Computed values

We ran PBEsol on calcite-type indium(III) borate in R$\bar{3}$c and found that its conduction-band effective mass is 0.43 m0. We ran HSEsol+SOC on orthorhombic C$_4$H$_{10}$NO$_5$Re in Pca2$_1$ (pressure: 2 GPa) and found that its calculated minimum direct band gap is 5.166 eV. When Mg2Zn3SSe4 in R3m (+3% biaxial strain in the (10-10) plane, other dimensions held) is calculated with HSE06, the calculated electronic band gap is 2.35 eV. When tetragonal Ti$_2$FeIr$_2$PdAl$_2$ in P$\bar{4}$m2 is calculated with PET-OMat-S (machine-learned potential), the softest optical mode frequency at q = 0 (negative if unstable) is 105.2 cm⁻¹. We ran PBEsol on tetragonal Ti$_5$Te$_4$ in I4/m (pressure: 0.5 GPa) and found that its density of states N(E) averaged over approximately E$_F$ ± 0.2 eV is 0.730 states/eV per atom. When tetragonal MnFe$_2$Pt$_2$Ni$_5$ in P4mm (-2.4% [001] uniaxial strain) is calculated with PBEsol, the average volume per atom is 11.8 Å3/atom. When monoclinic CdHgZn$_2$S$_4$ in Pm is calculated with Stillinger-Weber (force field), the average volume per atom is 22.3 Å3/atom. We ran OFR2 on wurtzite cadmium(II) selenide (uniaxially strained by +2.4% along [1$\bar{1}$00], zero transverse strain) and found that its calculated minimum direct band gap is 0.729 eV. In experiments on unstrained CdSe (wurtzite, P63mc), the band gap is 1.75 eV (298 K). We ran r²SCAN on monoclinic PbGe$_3$O$_8$ in C2/m and found that its calculated electronic band gap is 0.99 eV. When hexagonal Y$_3$Co$_2$In$_3$ in P$\bar{6}$2m is calculated with HSE06, the softest optical mode frequency at q = 0 (negative if unstable) is 79.67 cm⁻¹. We ran G0W0+BSE on monoclinic C$_8$H$_2$Cl$_4$O$_4$ in C2/m and found that its binding energy E$_b$ of the lowest-energy direct exciton is 2.251 eV and its real part of the complex refractive index at 589 nm with excitonic effects is 1.748. When tetragonal Al$_5$As$_4$Sb in I$\bar{4}$ is calculated with PBEsol, the average volume per atom is 24.1 Å3/atom.